P41212 SiO2(100) on Pbam Ca2SnO4(101) was studied in r2SCAN+rVV10 with HSE06 band edges, where its band offset CBM(SiO2) − CBM(Ca2SnO4) equals 1.30 eV.
Within r2SCAN+rVV10 with HSE06 band edges, AlPO4 (0001)/trigonal SiO2 (10-10), fit 2 is found to have a band offset CBM(AlPO4) − CBM(SiO2) of 0.749 eV.
Within r2SCAN+rVV10 with HSE06 band edges, Mg2Si (111)/cubic C (111) is found to have a band offset CBM(Mg2Si) − CBM(C) of -3.91 eV.